DFT results

formula & case & method & remark & result \\
\hline
non-crystalline Si3N4 & reaction Si-N + HF → Si-F + H-N of one molecule with one Si-N bond, at a typical 1.74 Å bond making Si–N–Si angles of 93° and 145°, target Si bonded to 4 N, leaving N to 3 Si & PBE0-D3(BJ) on r2SCAN+rVV10 geometries & the same calculation in r2SCAN+rVV10 missed its lab check on reaction energies; a learned potential made the glass; the molecule splits at another bond first; the attacked bond doesn't fully break & overall reaction energy from the free gas molecule and guest-free glass to the product (negative if downhill) 0.08 eV \\
H-terminated Si(001)-(2×1) under +1.5% biaxial strain & neutral C atom on Si's site, periodic surface cell, 2.44 nm² & rev-vdW-DF2//r2SCAN+rVV10 & r2SCAN+rVV10 missed its lab check & surface-layer segregation energy, referenced to the ninth layer, negative if favourable -0.93 eV; segregation energy from layer 9 to layer 2, negative if favorable -0.43 eV; E_seg(9→3), inter-row site, negative = favourable 0.45 eV; E_seg, 9th → 3rd layer, under a dimer row (negative if favorable) -0.58 eV; E_seg(9→4), inter-row site, negative = favourable 0.27 eV; ΔE_seg (L9 → L4, sub-dimer-row site), <0 favourable -0.42 eV \\
intermediate in the aqueous cleavage of the Si-Si bond of Si(OSiH3)(SiH3)(OH)-SiH3 (a cluster model of silicon with oxygen) by HF & 3 further explicit waters, etchant at 1 mol/L, associative path; at this point: adduct & ωB97M-V/SMD//B3LYP-D4 & - & Wiberg bond index of the Si–Si bond to the leaving group 0.90; partial charge on the central Si from IAO population analysis 1.13 e; net atomic charge of the leaving Si from IAO population analysis 0.30 e; WBI(Si–F, new bond) 0.41 \\
gas-phase dissociative electron attachment e⁻ + GaMe(OH) → Ga(OH) + CH3⁻ & - & PBE0-D3(BJ)//ωB97X-D3(BJ) & not checked against measurements & 0 K thermochemical limit for the reaction 1.03 eV \\
SiO2 on Si(001) (model 3) & Si atom (bonded to 2 O at 1.64 to 1.65 Å and 2 Si at 2.32 to 2.35 Å; 0.6 Å from the defect's centre; 0.9 Å into the Si from the interface) at a regular Si-Si bond with added F (charge 0; spin moment 1 μB; 0.5 Å into the Si from the interface) in a stack & r2SCAN ΔSCF on HSE06 geometries & atoms' shifts narrowly missed their lab check; one small model of the interface; the mean of any spin-split line; the passivant doesn't stay bonded at the defect; the named bond stays whole, and another breaks; the frozen core made Si's shifts 12% too large in test molecules & Si 2p binding energy minus its mean over interior atoms of the silicon without the defect 1.83 eV \\
methylated amorphous SiO2 as a model for SiOCH, with 2.8 Si–CH3 nm⁻² and 1.4 OH nm⁻² & reaction O-H* + WCl5 → O-WCl4* + HCl, simulation cell cross-section 1.45 nm² & HSE06-D3(BJ)//r2SCAN+rVV10 with a ωB97M-V cluster correction & r2SCAN+rVV10 missed its lab check on barriers; one patch of a glass that a learned potential made; the slab may have a lower form & ΔE‡ relative to the separated reactants -0.35 eV \\
bare Si(100), with buckled dimers (p(2×2)) & Ge2H6 adsorbed, 1.18 nm² cell & r2SCAN+rVV10 & - & energy change on adsorption of the intact molecule (negative if bound) -0.71 eV \\
adsorbate-free cubic-phase TaN(100) with structural distortion & N atom (bonded to 2 H and C) of intact adsorbed aniline, surface concentration Γ = 0.65 nm⁻² & r2SCAN ΔSCF on r2SCAN+rVV10 geometries & its lab check passed, but had no case like this; the thin slab distorts; the surface is metastable, as it has a lower form; the slab is probably too thin, so it may be 0.4 eV off & binding energy of the N 1s photoemission line (zero at the Fermi level, calibrated using one measured line) 400.32 eV; N 1s BE shift from the substrate signal 1.90 eV; initial-state part of BE(N 1s) − BE(substrate N 1s) 0.08 eV; final-state relaxation term in BE(N 1s) − BE(substrate N 1s) 1.82 eV \\
a-Ga-Zn-O (Ga:Zn = 5:1) containing an H_i defect & independent structural model 5 with 174 atoms & DD-PBE0 + transition-state theory with r2SCAN prefactors & a learned potential made the glass; the activation energy is too high, to judge by measurements & trap-limited defect diffusivity at 100 °C as log10(D in cm²/s), EF at the CBM, trapping in charge state -1 -30.9; trap-limited defect diffusivity at 200 °C as log10(D in cm²/s), EF at the CBM, trapping in charge state -1 -24.6; trap-limited defect diffusivity at 300 °C as log10(D in cm²/s), EF at the CBM, trapping in charge state -1 -20.5; trap-limited defect diffusivity at 400 °C as log10(D in cm²/s), EF at the CBM, trapping in charge state -1 -17.7 \\
amorphous In-Ga-Zn oxide (In:Ga:Zn = 1:4:1) & Ga atom (neighbours O at 1.79, 1.81 and 1.83 Å; nearest metal Ga at 2.92 Å; 1.91 Å from the defect) at an O vacancy (charge +1; the missing O was bonded to 2 Ga and 1 Zn; nearest metals Ga at 1.8 Å, Ga at 1.9 Å, Zn at 2.2 Å, Zn at 3.6 Å and Zn at 3.7 Å) & r2SCAN meta-GGA & not checked against measurements; a learned potential made the glass; this method's Ga and In couplings were 30 to 70% too small in two measured radicals; the isotropic part lacks core polarization; this form is never the stable one in HSE06 & Fermi contact term of the ⁶⁹Ga nucleus 546 MHz; smallest-magnitude principal value of the ⁶⁹Ga hyperfine tensor 506 MHz; intermediate-magnitude ⁶⁹Ga A-tensor principal component 511 MHz; largest-magnitude ⁶⁹Ga A-tensor principal component 623 MHz \\
otherwise H-terminated Si(001)-(2×1) & reaction AsH3(g) → AsH2* + H* (dissociative adsorption; AsH2 goes to the Si atom and H to the Ge atom) at the two atoms of one dimer (bare Si and bare Ge), periodic surface cell, 2.36 nm² & transition-state theory on r2SCAN+rVV10 & this method missed its lab check on barriers & log10 of the number of barrier crossings per second per free site from the gas at 1 Torr, 400 °C 4.4; log10 of the number of barrier crossings per second per free site from the gas at 1 Torr, 600 °C 4.0; log10 of the number of barrier crossings per second per free site from the gas at 1 Torr, 800 °C 3.8; log10 of the number of barrier crossings per second per free site from the gas at 1 Torr, 1000 °C 3.6; log10 k_ads→TS (k in s⁻¹) at 400 °C 8.8; log10 k_ads→TS (k in s⁻¹) at 600 °C 9.7 \\
elementary step *SiH4 → *SiH3 + *H on tetragonal-phase MoSi2(110) with mixed Mo/Si termination & - & rev-vdW-DF2 & this method missed its lab check; the top lies below the separated reactants or products & ETS − EIS, with the adsorbed reactant as initial state 0.02 eV; transition-state energy relative to the gas-phase reactant -1.27 eV \\
m-hafnium oxide & Ti incorporated on the Hf sublattice, net magnetization 1 μB (q = -1), 2 μB (q = -2) & HISS & - & ΔQ in the one-dimensional configuration coordinate diagram (-1/-2) 1.46 amu^½ Å; maximum atomic displacement between charge states -1 and -2 0.12 angstrom \\
a-InGaZnO4 (low density, 5.24 g/cc) & O atom (bonded to 2 In and 2 Zn; 3.19 Å from the defect) at an O vacancy (charge 0; the missing O was bonded to 2 In and 2 Zn; nearest metals In at 1.5 Å, Zn at 2.3 Å, In at 2.3 Å, Zn at 3.3 Å and Ga at 3.4 Å) & r2SCAN meta-GGA & not checked against measurements; a learned potential made the glass; with the core hole its sign may differ & ΔEB(O 1s, initial state) with respect to the pristine-film O average 0.31 eV; initial-state O 1s core-level binding energy shift relative to the same atom in the defect-free structure -0.02 eV \\
gaseous Mo(C4H6)(CO)⁻ & anion of: (butadiene)(carbonyl)molybdenum & ωB97M-V//ωB97X-D3(BJ) & a ground state's spin is unsure & ground-state spin multiplicity (2S + 1) 2 \\
pristine Mo(110) & reaction MoCl5 → MoCl4* + Cl* at a full inhibitor layer of diethyl sulfide (bound by Et2S → C2H5S* + C2H5*; 2.6 per nm²), less one molecule per cell,, supercell area 1.54 nm², p_gas = 10 Pa & transition-state theory on r2SCAN+rVV10 & not checked against measurements; an unconfirmed saddle; the inhibitors move aside, over an unknown barrier; the product can fall back, so it assumes a further step that takes 1 s; the reference layer relaxed to a lower form; with estimated vibrations & lg(r_net / s⁻¹) per site, competing pathways excluded, T = 250 °C 0.2; lg(r_net / s⁻¹) per site, competing pathways excluded, T = 400 °C 0.2; lg(r_net / s⁻¹) per site, competing pathways excluded, T = 550 °C 0.1 \\